Simulation summary

asymmetric 46.8° grain boundary (1 -12 8)/(14 -3 2) (Σ19) in fcc Cu by RPBE (remark: not checked against measurements) → interfacial energy of the grain boundary 0.61 J/m²
amorphous phase of In-Ga-Zn-O with 2:1:1 cation stoichiometry, O atom (bonded to 2 In and 1 Ga; 3.86 Å from the defect) at interstitial H (charge +1; as a hydroxyl; nearest metals Ga at 2.3 Å, Zn at 2.5 Å, In at 2.7 Å, Ga at 2.7 Å and Zn at 2.8 Å) by LAK on r²SCAN geometries (remark: such values missed their lab check; a learned potential made the glass) → ¹⁷O quadrupolar coupling constant C_Q 5.86 MHz
third intermediate in the aqueous cleavage of the Si-O bond of Si(OH)3-OGe(OH)3 (a cluster model of SiGe's oxide) by water (helped by H3PO4), 3 further explicit waters, etchant at 1 mol/L, associative path; at this point: adduct by B3LYP-D4/C-PCM → Si–O distance to the leaving group 2.003 angstrom
amorphous InGaZnO4 quenched at 270 K/ps, O atom (bonded to 1 In, 1 Ga and 2 Zn at 1.90 to 2.15 Å), no defects, quench #6 by r²SCAN with semicore states (remark: such values missed their lab check; a learned potential made the glass) → ¹⁷O quadrupolar coupling constant C_Q 4.17 MHz